DFT results

Within HSE06 on r²SCAN geometries, an O atom (bonded to 2 Ga and 2 Zn; 3.67 Å from the defect) at an O vacancy (charge 0; the missing O was bonded to 2 Ga and 2 Zn; nearest metals Ga at 1.5 Å, Ga at 1.7 Å, Zn at 2.5 Å, Zn at 2.6 Å and Ga at 3.3 Å) in amorphous Ga-Zn-O with Ga:Zn = 5:1 (remark: such values missed their lab check; a learned potential made the glass) is found to have an oxygen-17 quadrupolar coupling C_Q of 4.23 MHz.
An O vacancy holding one H (charge 0; as H on metal; the missing O was bonded to 1 In, 2 Ga and 1 Zn; nearest metals Ga at 1.7 Å, Ga at 1.9 Å, Zn at 1.9 Å, In at 2.6 Å and Ga at 3.2 Å) in amorphous In-Ga-Zn oxide (In:Ga:Zn = 1:3:6) was studied in LAK on r²SCAN geometries (remark: not checked against measurements; a learned potential made the glass; this form is never the stable one in HSE06), where its standard deviation of the full EPR spectrum due to In, Ga and H hyperfine splittings equals 68.7 mT, its residual In, Ga and H hyperfine-induced ESR width without the dominant nucleus (SD of the full spectrum about its centre) equals 43.6 mT and its spin-density participation ratio normalised to a cell of about 150 atoms equals 0.055.
Within HSE06 + Boltzmann transport with a constant relaxation time, V5SiB2 T2 phase (r2SCAN structure) (remark: the same calculation in r2SCAN missed its lab check on Hall coefficients for a constant mean free path) is found to have an initial slope dρ_H/dB of the ordinary Hall resistivity for B ∥ a at 295 K (negative if electron-like) of 4.54 ×10⁻¹⁰ m³/C, an ordinary Hall coefficient R_0 in the low-field limit (T = 295 K, H ∥ c, negative for electrons) of 8.45 ×10⁻¹⁰ m³/C and an ordinary R_H at 295 K (low-field limit, directional average, negative if electron-like) of 5.85 ×10⁻¹⁰ m³/C.
Within GGA-PBEsol, monoclinic (P21/c) ZrO2 with Sr on 9.38% of the cation sites and compensating vacancies on 4.69% of the O sites (stress-free, one quasi-random Zr29Sr3O61 cell) (remark: not checked against measurements) is found to have an average high-frequency dielectric constant ε_∞ of 5.07.
Hf0.5Zr0.5O2 (polar orthorhombic Pca2₁) doped with Mg on 3.12% of the cation sublattice and charge-balanced by vacancies on 1.56% of O sites ((111) film at -2% biaxial strain, one quasi-random Zr16Hf15MgO63 cell, uniform polarization reversal with the polar and spacer layers swapping roles) was studied in HSE06 on r²SCAN+rVV10 geometries, where its calculated E_gap (at the transition state) equals 5.43 eV.
Within LAK on r²SCAN geometries, an In atom (bonded to 6 O; 3.86 Å from the defect) at interstitial H (charge -1; as H on metal; nearest metals In at 1.8 Å, Zn at 1.9 Å, In at 2.7 Å, Zn at 2.8 Å and Zn at 3.6 Å) in amorphous 5:1:3 indium-gallium-zinc oxide (remark: such values missed their lab check, which had only other elements; a learned potential made the glass; usually not the lowest form at this charge; the sign means little, as η is near 1) is found to have a ¹¹⁵In NMR quadrupolar coupling parameter C_Q of 179 MHz.
B on N's site in YAl3N4 (space group Cm) (an ordered alloy, on the 2a site with 2 Al + 2 Y neighbours at a mean 1.99 Å) was studied in HSE06, where its d_NN(B–N) at q = +1 equals 1.36 Å, its displacement of B from the lattice site in charge state +1 equals 2.35 Å, its d_NN(B–N) at q = 0 equals 1.41 Å, its displacement of B from the lattice site in charge state 0 equals 2.82 Å, its d_NN(B–N) at q = -1 equals 1.49 Å and its displacement of B from the lattice site in charge state -1 equals 2.87 Å.
Within r²SCAN ΔSCF on r²SCAN+rVV10 geometries, a surface O atom (bonded to 2 Al, and to C of the adsorbate; 0.5 Å above the adsorbate-free surface's top heavy atom) beside reacted CF2 (split into CF (on Al and O) and F (on Al)) on bare alpha-Al2O3 (0001) (coverage 0.73 per nm²) (remark: its lab check passed, but had no case like this; other products may be lower) is found to have an E_B(O 1s) (adsorbate-free surface E_vac = 0, calibrated to one experimental line) of 538.53 eV, a XPS chemical shift of O 1s from the substrate component of 3.19 eV, an initial-state contribution to the O 1s core-level shift relative to the substrate peak of 2.99 eV and a relaxation contribution to the O 1s chemical shift with respect to the substrate peak of 0.20 eV.
A Ga atom (neighbours O at 1.82, 1.82 and 1.88 Å; nearest metal In at 3.14 Å; 1.74 Å from the defect) with the most spin in its sphere at an O vacancy (charge +1; the missing O was bonded to 2 In and 1 Ga; nearest metals Ga at 1.7 Å, In at 2.3 Å, In at 2.3 Å, Ga at 3.3 Å and Zn at 3.3 Å) in amorphous InGaZnO4 of low density (4.75 g/cm³) was studied in r²SCAN (remark: not checked against measurements; a learned potential made the glass; this method's Ga and In couplings were 30 to 70% too small in two measured radicals; the isotropic part lacks core polarization; this form is never the stable one in HSE06), where its Fermi contact term of the ⁶⁹Ga nucleus equals 1967 MHz, its smallest-magnitude ⁶⁹Ga A-tensor principal value equals 1912 MHz, its gallium-69 principal hyperfine parameter A of intermediate magnitude equals 1914 MHz and its largest-magnitude principal value of the ⁶⁹Ga hyperfine tensor equals 2076 MHz.
Within r²SCAN+rVV10, Sr(C5Me5)2 adsorbed on α-cristobalite SiO2(101) with 4.9 single silanols per nm² (coverage 0.61 per nm², intact) (remark: this method missed its lab check; at best metastable, as a reacted form is lower in r2SCAN+rVV10) is found to have an electronic adsorption energy ΔE_ads, exothermic negative of -1.40 eV.
Within r²SCAN+rVV10, hydroxylated anatase TiO2(001), with 4.7 terminal OH per nm², after replacing 1.6 OH per nm² by Br (1.28 nm² cell) (remark: a rebuilt layer, which a real surface needn't reach) is found to have a valence band maximum of the slab's upper half relative to vacuum of -7.17 eV and an E_CBM − E_vac for the slab's top half of -5.37 eV.
Within ωB97M-V//ωB97X-D3(BJ), the gas-phase dissociative electron attachment e⁻ + Hf(NH2)3(NMe2) → Hf(NH2)3⁻ + NMe2 (remark: not checked against measurements) is found to have a thermodynamic energy threshold E_thr at 0 K of 3.87 eV.